Computed values

## Pd6InSb2 (palladium indium antimonide) [P-62m, #189]
DFT (r2SCAN) results
Pd 4d orbital occupancy per atom: 9.4
occupied Pd 4d band center relative to the Fermi level: -3.05 eV
In 5s orbital occupancy per atom: 1.2
occupied In 5s band center relative to the Fermi level: -6.22 eV
In 5p orbital occupancy per atom: 2.1
occupied In 5p band center relative to the Fermi level: -3.57 eV

## intermetallic W8Mn [I4/mmm, #139]
DFT (r2SCAN) results
ε2^inter(3 eV): 19
ε2^inter(5 eV): 19

## Bi2ZnS4 [C2/m]
DFT (r2SCAN) results
electron effective mass me* along the b direction: 0.22 mₑ
electron effective mass along the c axis: 0.32 mₑ
effective electron mass along a*: 1.5 mₑ

## Sm3RuO7 (samarium ruthenium oxide) [Amm2, #38]
DFT (r2SCAN) results
electron density-of-states effective mass: 4.3 mₑ
effective DOS Nc (T = 300 K): 2.3e+20 cm^-3
energy offset of the next same-spin conduction band: 0.00 eV
hole eff. mass: 12 mₑ
effective hole mass for density of states calculations: 9.5 mₑ
effective density of states at the valence band edge at 300 K: 7.4e+20 cm^-3

## TaP2O7 [P21, #4]
DFT (r2SCAN) results
cohesive energy including spin-orbit coupling: 5.91 eV atom⁻¹

## (ClO2)RuF6 [P2/c, #13]
r2SCAN+rVV10 results
maximum integrated spin magnetization within an atomic sphere: 1.57 μ_B

## Ba3Ta4O12 (barium tantalum oxide) [Im-3m, #229]
DFT (r2SCAN) results
ħω_p (intraband, unscreened): 3.70 eV
energy of the lowest-lying plasmon: 1.88 eV
width Δ(ħω) of the transparency band above the plasmon: 2.70 eV
mean ε2 over 800–2500 nm (interband only, no Drude term): 1.4

## intermetallic BaInAl [Pnma, #62]
DFT (r2SCAN) results
absolute value of the nuclear quadrupole coupling constant of indium: 26.9 MHz
highest-frequency In NQR line: 4.41 MHz
aluminum electric field gradient (Vzz): -0.43 ×10²¹ V/m²
EFG asymmetry parameter η at the Al site: 0.26
absolute value of the nuclear quadrupole coupling constant of aluminum: 1.54 MHz
highest-frequency Al NQR line: 0.455 MHz

## YZnGe (yttrium zinc germanide) [P63/mmc, #194]
DFT (r2SCAN) results
average Bader volume per Y atom: 16.2 Å^3
average Bader volume per Zn atom: 17.7 Å^3
average Bader volume per Ge atom: 26.4 Å^3

## Sr2IrP (strontium iridium phosphide) [Amm2, #38]
r2SCAN+rVV10 results
Sr 4d projected DOS at the Fermi level (states/eV per Sr atom): 0.18
Ir 5d projected DOS at the Fermi level (states/eV per Ir atom): 0.38
P 3p projected DOS at the Fermi level (states/eV per P atom): 0.23

## Zr2TiNi3PdAs4 [Pm, #6]
DFT (r2SCAN) results
plasma frequency: 0.90 eV
root-mean-square Fermi velocity: 2.09 ×10⁵ m/s
product of electrical resistivity ρ and carrier mean free path λ: 135 ×10⁻¹⁶ Ω m²
smallest principal plasma frequency: 0.65 eV
maximum plasma energy ħω_p: 1.12 eV
product of bulk resistivity and mean free path (ρ0λ) along the optimal axis: 89.4 ×10⁻¹⁶ Ω m²

## Zr4Nb2Ga3N3 [C2/c]
DFT (r2SCAN) results
ρ × λ (worst axis): 39.2 ×10⁻¹⁶ Ω m²

## Sr2EuCu2GaO7 [Ima2, #46]
DFT (r2SCAN) results
bulk-to-shear modulus ratio: 2.01
speed of longitudinal sound waves: 5.79 km s⁻¹
transverse sound velocity: 3.17 km s⁻¹
mean sound speed: 3.53 km s⁻¹
θD: 446 K
minimal lattice thermal conductivity (k_min): 1.2 W m-1 K-1

## Ba2Bi2CuMgF14 [C2/c, #15]
r2SCAN+U results
Ba 5p orbital occupancy per atom: 6.0
barium 5p band centre (filled states only, valence band top at zero): -9.67 eV
Bi 6s orbital occupancy per atom: 1.9
bismuth 6s band centre (filled states only, valence band top at zero): -6.91 eV
Bi 6p orbital occupancy per atom: 1.0
bismuth 6p band centre (filled states only, valence band top at zero): -3.86 eV

## C5H10Cl4N3O2P3 [P-1, #2]
r2SCAN+rVV10 shifted to the HSE06 gap results
static refractive index n(0): 1.66
electronic contribution to the dielectric constant: 2.74
RI at 589 nm: 1.67
static electronic birefringence: 0.021
589 nm birefringence: 0.023
Abbe coefficient: 54

## intermetallic SmAuAl [Pnma, #62]
DFT (r2SCAN) results
width of the photon-energy range with hyperbolic dispersion: 0.00 eV
mean ε2 over 800–2500 nm (interband only, no Drude term): 34